## ordered GaP$_{0.5}$Sb$_{0.5}$ (R3m, #160), +1.2% uniaxial strain along [0001]
BEEF-vdW results
density of states within about 0.2 eV of the Fermi level: 0.056 states/eV per atom
energy relative to the unstrained cell: 1.148 meV/atom
uniaxial stress, positive in tension: 1.294 GPa

## gamma′-AlNi$_{3}$ (Pm$\bar{3}$m, #221)
WC results
density of states within about 0.2 eV of the Fermi level: 0.946 states/eV per atom
mean Fermi velocity: 2.319 10⁵ m/s

## 1T-PtTe$_{2}$
vdW-DF2 results
density of states within about 0.2 eV of the Fermi level: 0.442 states/eV per atom

## WSi2C3 (Imm2), +0.75% uniaxial strain along [001]
WC results
density of states within about 0.2 eV of the Fermi level: 0.444 states/eV per atom

## BaCuIr$_{2}$ (R3m, #160), -3.6% biaxial strain in the (0001) plane
HSE06 results
density of states within about 0.2 eV of the Fermi level: 0.687 states/eV per atom
mean Fermi velocity: 3.752 10⁵ m/s
energy relative to the unstrained cell: 68.78 meV/atom
mean in-plane stress, positive in tension: -14.25 GPa

## AsC$_{2}$Hf$_{4}$S (P$\bar{6}$m2, #187), on the lattice of Hf4AuC2S
PBEsol results
density of states within about 0.2 eV of the Fermi level: 0.298 states/eV per atom

## CuGaMgY (F$\bar{4}$3m, #216)
r2SCAN results
density of states within about 0.2 eV of the Fermi level: 0.317 states/eV per atom
mean Fermi velocity: 7.971 10⁵ m/s
Drude plasma energy (mean over directions): 5.438 eV
resistivity times mean free path, ρλ (mean over directions): 14.06 10⁻¹⁶ Ω m²

## SnGe2C5 (R3m)
HSE06 results
density of states within about 0.2 eV of the Fermi level: 0.047 states/eV per atom

## HfGaAl (Imma)
WC results
density of states within about 0.2 eV of the Fermi level: 0.324 states/eV per atom

## AuGe$_{2}$P$_{4}$Si (Fmm2, #42)
SOGGA results
remark: doubtful: it relaxed to a cell whose proportions differ from the given one's by over 8%
density of states within about 0.2 eV of the Fermi level: 0.183 states/eV per atom

## ordered Hf$_{1.5}$Ti$_{0.5}$Rh (P4mm, #99), -2.25% biaxial strain in the (001) plane, other dimensions held
r2SCAN results
density of states within about 0.2 eV of the Fermi level: 0.562 states/eV per atom
energy relative to the unstrained cell: 21.60 meV/atom
mean in-plane stress, positive in tension: -9.153 GPa

## B20 AlPd
LDA results
density of states within about 0.2 eV of the Fermi level: 0.260 states/eV per atom